Simulation summary

Calculations on an O atom (bonded to 3 In and 1 Zn; 2.60 Å from the defect) at interstitial H (charge -1; as H on metal; nearest metals In at 1.8 Å, In at 2.0 Å, Ga at 2.1 Å, In at 2.6 Å and In at 3.5 Å) in a-InGaZnO (In:Ga:Zn = 4:2:3) with HSE06 on r²SCAN geometries (remark: such values missed their lab check; a learned potential made the glass; usually not the lowest form at this charge) yield a NQCC C_Q for ¹⁷O of 2.79 MHz.
Calculations on [Ce(C6H4O2)(OH)(H2O)4] in water (distorted pentagonal bipyramidal, doublet, ligand bound by 2 phenolic O; ligand, in any protonation state: catecholate) with ωB97M-V/SMD//B3LYP-D4 with no outer waters yield a HOMO eigenvalue of -7.169 eV, a LUMO level (possibly a diffuse orbital) of 0.424 eV, an implicit-solvent free energy of solvation of -255.2 kJ/mol and a total dipole μ_tot of 18.12 D.